Task: estimate the PBEsol result for the (110) W3Mo2 surface in C2/m (12.6 Å thick).
Answer: E_vac − EF 4.32 eV

Q: What does RPBE give for the (010) CoFe surface in Cmmm (16.1 Å thick)?
A: The E_vac − EF is 4.49 eV.

Q: What does PBE give for the (001) B31 MnP surface (8.8 Å thick)?
A: The E_vac − EF is 4.94 eV.

Task: estimate the PBEsol result for the (001) B1 HfN surface (18.0 Å thick).
Answer: E_vac − EF 2.31 eV
Experiment gives HfN (Fm-3m) a work function of 3.7 eV.